Calculated properties

We ran r²SCAN on Zn3Y (Pnma) and found that its net moment is 0.00 μB/atom.

When Ta2Pr2O7Cl2 (C2/m) is calculated with r²SCAN (remark: 4f moments left out), the net moment is 0.00 μB/atom.